unsupported 8-cation-layer (011) slab cleaved from ferroelectric o-HfO₂ (Pca21), polar axis along c, under +1.5% biaxial strain, 1 OH⁻ adsorbed on the positive surface and 1 H⁺ on the negative surface per 38 Å² cell by r2SCAN+rVV10 (remark: not checked against measurements; sensitive to the arrangement of H; the k-mesh can miss a band edge) => ionization potential of the positively poled surface 6.99 eV, ionization potential of the negatively polarized surface 5.42 eV, electron affinity χ of the positively poled surface 3.09 eV, EA (negative polar face) 1.52 eV, computed bandgap energy (counting any surface states) 3.90 eV
vacuum-separated Hf₀.₅Zr₀.₅O₂ (110) slab containing 3 cation planes and constructed from the nonpolar orthorhombic structure (space group Pbcn), indices based on a 5.0 × 5.7 × 5.2 Å unit cell, layered Hf/Zr ordering, bare surfaces by r2SCAN+rVV10 (remark: not checked against measurements; the k-mesh can miss a band edge) => IP (average of both sides) 6.71 eV, E_vac − E_CBM averaged over both faces 2.13 eV, computed bandgap energy (counting any surface states) 4.58 eV
unsupported 8-cation-layer (101) slab cleaved from ferroelectric o-ZrO₂ (Pca21), P along [001], double-sided H₂O adsorption (4 per face) with 1 H⁺ removed at P+ and re-adsorbed at P−, all per 37 Å² cell by one-shot HSE06 on r2SCAN+rVV10 orbitals and geometries (remark: not checked against measurements; some molecules are loosely bound and turn easily; sensitive to the arrangement of H; the k-mesh can miss a band edge) => ionization potential of the positively poled surface 6.97 eV, ionization potential of the negatively polarized surface 5.67 eV, electron affinity χ of the positively poled surface 1.75 eV, EA (negative polar face) 0.45 eV, computed bandgap energy (counting any surface states) 5.22 eV